Simulation summary

Formula  Case  Theory  Remark  ¹⁴N Fermi contact hyperfine constant [MHz]  ¹⁴N dipolar HFCC A_dip (A∥ = A_iso + 2A_dip) [MHz]  Quadrupolar coupling constant C_Q for nitrogen-14 [MHz]  Electric field gradient asymmetry parameter  Spin-up minus spin-down electron count in the atom's Voronoi cell [electrons]  s-orbital spin population in the atom's PAW sphere [electrons]
beta-silicon nitride  point defect Au_Si, charge 0, spin 1/2, about C1 symmetry, nucleus: N with 2 Si at 1.68 to 1.70 Å and 1 Au at 1.95 Å, 3.27 Å from the atom with the most spin  DFT-HSE06  the ground state is unsure  5.27  5.11  3.09  0.82  0.068  0.003